Simulation summary

SCAN+rVV10 gives TiMo₂Pt (P4₂/mmc, no. 131) an electronic density of states near the Fermi level (within about 0.2 eV) of 1.167 states/eV per atom.